First-principles data

According to GGA-PBEsol, a (0 0 1) slab of Ag2ThNa2Se4 [No. 12] (13.9 Å thick) has a theoretical energy band gap of 1.20 eV.

At the HSE level, a neutral Se_i center in ordered Sn0.2Ge0.8S0.2Se0.8 [No. 8] (30-atom supercell, elemental reference states) (remark: doubtful: it includes the strain energy of another functional's geometry) shows a formation energy E_f of 1.76 eV.

According to HSE, Ga9Ag2Mg3 [No. 12] (remark: doubtful: it includes the strain energy of another functional's geometry) has a formation energy from the elements of -0.08 eV per atom.

According to optB88-vdW, a neutral V_Zn center (site 1 of 2) in ordered Hf0.5Ti0.5IrCoZn [No. 115] (32 atoms/cell) (remark: doubtful: the average over energy may be far from the value at the Fermi level itself, and can even change the other way) has a density of states N(E) averaged over approximately E_F ± 0.4 eV of 0.455 states/eV per atom.